Computed values

When YIn4N5 in I4/m (on the lattice of YSc4N5) is calculated with DFT-PBEsol, the electron effective mass m* is 0.14 m_0.